Q: What does PBEsol give for an ultrathin sheet of Sn3S2TeSe3 (remark: doubtful)?
A: The IP is 5.93 eV.

Q: What does PBE+D3(BJ) give for an ultrathin sheet of Ta2S5 (space group C2/m, monoclinic) (1 layer)?
A: The IP is 5.88 eV.

Task: estimate the PBEsol result for the wurtzite CdO(10-10) surface (space group P63mc, hexagonal) (6.3 Å film).
Answer: IP 5.95 eV

Q: What does vdW-DF-cx give for the ordered Zr0.5Ti0.5O2(001) surface (space group P21, monoclinic) (10.1 Å film)?
A: The IP is 4.21 eV.

Q: What does LDA give for an ultrathin sheet of ordered In0.75Ga0.25Se0.75S0.25 (space group Cm, monoclinic) (1 layer)?
A: The IP is 6.17 eV.

Task: estimate the optB88-vdW result for the ordered Sc0.6Al0.4N(110) surface (space group I4/mmm, tetragonal) (8.7 Å film).
Answer: IP 3.65 eV

Q: What does PBE+D3(BJ) give for a sheet of Au2WS4 (space group P-42m) (3 layers)?
A: The IP is 5.07 eV.

Task: estimate the HSE06@PBE result for the (11-20) surface of SrCdZnAs2 (space group P3m1) (6.5 Å film).
Answer: IP 4.27 eV

Q: What does r2SCAN give for a sheet of ZrTiS2Se2 (space group Pm) (2 layers) (remark: doubtful)?
A: The IP is 5.64 eV.

Q: What does HSE06 give for a film with its surfaces parallel to the (001) planes of BaCl2 (about 9 Å thick, with I for the outermost Cl)?
A: The IP is 7.28 eV.

Q: What does PBE give for the alpha-PbF2(001) surface (space group Pnma, orthorhombic) (3.9 Å film)?
A: The IP is 6.78 eV.

Q: What does LDA give for the Ga2AlAs3(11-20) surface (space group P3m1, trigonal) (4.1 Å film)?
A: The IP is 5.47 eV.